compound & space group & theory & result \\
\hline
BaPd$_3$Sn$_2$ (10-10) surface & P6mm & r²SCAN & workfunction 3.05 eV \\
CuMg$_2$AlSe$_4$ & Pmn2$_1$ & a search for surface states (r2SCAN) & theoretical portion of the bandgap spanned by surface states 0.12 eV; theoretical energy by which filled surface states extend into the bandgap 0.12 eV; theoretical energy depth to which empty surface states extend into the bandgap 0.00 eV \\
HfCo2Si2 & I4/mmm & r²SCAN & enthalpy of formation -0.69 eV/atom \\
Si$_3$P$_4$ & I-42m & r²SCAN & shear modulus μ 57 GPa; Young's modulus (Y) 135 GPa \\